Calculated properties

compound & space group & case & measured & theory & result \\
\hline
MAX-phase Nb$_{2}$GaC & - & N$_{C}$ center, substituted fraction x = 1/8 & - & DFT (r2SCAN) & lattice constant a 3.135 Å; cell parameter along the c axis 13.54 Å; average distance from the impurity site to the 6 nearest atoms 2.178 Å; atomic volume change ΔΩ/Ω$_{0}$ -0.259 % \\
YRh$_{3}$P & No. 107 & - & - & DFT (r2SCAN) & lattice constant a 3.965 Å; cell parameter along the c axis 10.39 Å \\
La$_{2}$Fe$_{2}$In & No. 127 & Ag$_{In}$ center, substituted fraction x = 1/6 & - & DFT (r2SCAN) & lattice constant a 7.421 Å; cell parameter along the c axis 4.333 Å; average distance from the impurity site to the 4 nearest atoms 3.036 Å; atomic volume change ΔΩ/Ω$_{0}$ -0.824 % \\
Sb$_{4}$Te$_{3}$ & No. 166 & - & a = 4.26, c = 41.55 Å (laitakarite type) & DFT-PBEsol & lattice constant a 4.300 Å; cell parameter along the c axis 40.57 Å \\
LaAuO3 & P21/m & - & - & DFT (r2SCAN) & lattice constant a 3.971 Å; unit-cell parameter b 6.595 Å; cell parameter along the c axis 6.221 Å \\
Ge$_{2}$C & No. 141 & - & - & DFT (r2SCAN) & lattice constant a 3.480 Å; cell parameter along the c axis 15.07 Å; theoretical density 5.725 g/cc; average nearest-neighbor distance 2.053 Å; shortest interatomic distance 2.053 Å \\
Cu$_{8}$In & No. 139 & - & - & DFT (r2SCAN) & lattice constant a 7.800 Å; cell parameter along the c axis 3.702 Å; theoretical density 9.191 g/cc; average nearest-neighbor distance 2.502 Å; average bond length from Cu to its 12 closest atoms 2.599 Å \\
InCrO$_{3}$ & No. 148 & - & - & DFT (r2SCAN) & lattice constant a 5.237 Å; cell parameter along the c axis 14.13 Å \\